Calculated properties

Q: What does r2SCAN+rVV10 give for rhombohedral YKPo₂ (R3̄m, #166)?
A: The main component V$_{zz}$ of the EFG tensor at Po is -0.189 ×10²¹ V/m² and the asymmetry parameter of the electric field gradient at Po is 0.00.